- Pb4GeTeS4 (space group R3m): HSE06 hybrid DFT calculated minimum vertical gap between the valence and conduction bands 0.88 eV, calculated band gap in the presence of spin-orbit coupling 0.49 eV
- BaMn2O4 (space group Pbcm): HSE06 hybrid DFT calculated minimum vertical gap between the valence and conduction bands 4.07 eV
- Ag8F28NiSc4Zn3 (space group P-1): HSE06 hybrid DFT calculated minimum vertical gap between the valence and conduction bands 4.08 eV
- Ag2GeS2Se (space group Cmc21): HSE06+D3 calculated minimum vertical gap between the valence and conduction bands 1.59 eV, calculated band gap in the presence of spin-orbit coupling 1.58 eV, D_calc 5.27 g/cm³, energy above the convex hull of competing phases 17 meV per atom
- SiTe (space group R3m): HSE06 hybrid DFT calculated minimum vertical gap between the valence and conduction bands 0.37 eV
- O8SnZr3 (space group I-42m): HSE06 hybrid DFT calculated minimum vertical gap between the valence and conduction bands 5.58 eV
- HgWO4 (space group C2/c): HSE06 hybrid DFT calculated minimum vertical gap between the valence and conduction bands 4.22 eV, calculated band gap in the presence of spin-orbit coupling 3.86 eV, D_calc 8.86 g/cm³, energy above the convex hull of competing phases 9 meV per atom; vs measured: density 9.212 g/cm³ (monoclinic)
- Bi2SnTe4 (space group R-3m): HSE06+D3 calculated minimum vertical gap between the valence and conduction bands 0.61 eV, calculated band gap in the presence of spin-orbit coupling 0.06 eV, D_calc 7.79 g/cm³, energy above the convex hull of competing phases 0 meV per atom; vs measured: density 7.49 g/cm³ (trigonal, calculated from lattice parameters)
- orthorhombic Sr2Si (space group Pnma): HSE06 hybrid DFT calculated minimum vertical gap between the valence and conduction bands 0.79 eV, calculated band gap in the presence of spin-orbit coupling 0.79 eV
- In5Sb3SnTe (space group P1): HSE06+D3 calculated minimum vertical gap between the valence and conduction bands 0.53 eV, calculated band gap in the presence of spin-orbit coupling 0.31 eV, D_calc 5.81 g/cm³, energy above the convex hull of competing phases 29 meV per atom
- GeIn2Te (space group I-42d): HSEsol calculated minimum vertical gap between the valence and conduction bands 0.49 eV, D_calc 5.64 g/cm³, energy above the convex hull of competing phases 15 meV per atom
- SmAgO2 (space group R-3m): HSE06 hybrid DFT (remark: 4f levels left out) calculated minimum vertical gap between the valence and conduction bands 4.25 eV, calculated band gap in the presence of spin-orbit coupling 3.84 eV
- CsAlSe2 (space group C2/c): HSE06 hybrid DFT calculated minimum vertical gap between the valence and conduction bands 3.91 eV, calculated band gap in the presence of spin-orbit coupling 3.88 eV
- n=2 Ruddlesden-Popper Nb2O7Rb2Sr: HSE06 hybrid DFT calculated minimum vertical gap between the valence and conduction bands 3.48 eV
- N3ScY2 (space group Immm): HSE06 hybrid DFT calculated minimum vertical gap between the valence and conduction bands 1.55 eV
- Br4GeMg (space group R-3m): HSE06 hybrid DFT calculated minimum vertical gap between the valence and conduction bands 3.37 eV
- ZnGeO3 (space group Pnma): HSE06 hybrid DFT calculated minimum vertical gap between the valence and conduction bands 3.97 eV
- ordered Sr0.5Ca0.5Al2O4 (space group Imm2): HSE06 hybrid DFT calculated minimum vertical gap between the valence and conduction bands 6.34 eV
- Cd5O6Zn (space group C2/m): HSE06 hybrid DFT calculated minimum vertical gap between the valence and conduction bands 1.07 eV
- Nowotny–Juza AsLiZn: HSE06 hybrid DFT calculated minimum vertical gap between the valence and conduction bands 1.51 eV, calculated band gap in the presence of spin-orbit coupling 1.41 eV, D_calc 4.68 g/cm³, energy above the convex hull of competing phases -118 meV per atom; vs measured: band gap 1.51 eV, density 4.58 g/cm³ (zincblende)
- AsBiMnO5 (space group P-1): HSE06 hybrid DFT calculated minimum vertical gap between the valence and conduction bands 3.50 eV
- GeO4Sr2 (space group Pna21): HSE06 hybrid DFT calculated minimum vertical gap between the valence and conduction bands 5.44 eV, D_calc 4.93 g/cm³, energy above the convex hull of competing phases -44 meV per atom
- In2P4Sr3 (space group Pnnm): HSE06 hybrid DFT calculated minimum vertical gap between the valence and conduction bands 1.33 eV
- defect chalcopyrite Al2Te4Zn: HSE06 hybrid DFT calculated minimum vertical gap between the valence and conduction bands 2.55 eV, calculated band gap in the presence of spin-orbit coupling 2.17 eV